Calculated properties

| Formula | Theory | Remark | Harmonic-oscillator adsorption free energy at 10 Pa, 200 °C [eV] | Harmonic-oscillator adsorption free energy at 10 Pa, 300 °C [eV] | Harmonic-oscillator adsorption free energy at 10 Pa, 400 °C [eV] |
|---|---|---|---|---|---|
| SiF3I adsorption on Si-terminated MnP-type RhSi(011), axes ordered b < a < c | r2SCAN+rVV10//rev-vdW-DF2 | the same calculation in rev-vdW-DF2 missed its lab check on binding energies | 0.71 | 0.95 | 1.18 |
| TiF3 adsorbed on Al-terminated γ-TiAl(110) | rev-vdW-DF2 | this method missed its lab check on binding energies | -1.26 | -0.98 | -0.70 |
| CH3CHNCH3 adsorbed on Si-terminated IrSi(011) (axes b < a < c) | optB88-vdW//rev-vdW-DF2 | the same calculation in rev-vdW-DF2 missed its lab check on binding energies | -0.37 | -0.11 | 0.15 |
| cyclo[CH(SiH3)CHCHCHCH]/TiSi(210) (Si termination, b < c < a) | optB88-vdW//rev-vdW-DF2 | the same calculation in rev-vdW-DF2 missed its lab check on binding energies | -0.22 | 0.08 | 0.37 |
| O2 adsorbed on Al/Ir-terminated IrAl(110) | RPBE//rev-vdW-DF2 | the same calculation in rev-vdW-DF2 missed its lab check on binding energies; some starts fell apart, so it may be short-lived | 0.69 | 0.94 | 1.18 |
| CpH on the Al/Sc-terminated Al3Sc(111) surface | rev-vdW-DF2 | this method missed its lab check on binding energies | 0.11 | 0.38 | 0.65 |
| Al(C2H5)I2 adsorbed on Al-terminated Al3Ti(110) | RPBE//rev-vdW-DF2 | the same calculation in rev-vdW-DF2 missed its lab check on binding energies | 0.45 | 0.73 | 1.01 |
| CH3CH2CH3 on the Si-terminated (111) surface of CoSi2 | rev-vdW-DF2 | this method missed its lab check on binding energies | 0.79 | 1.00 | 1.21 |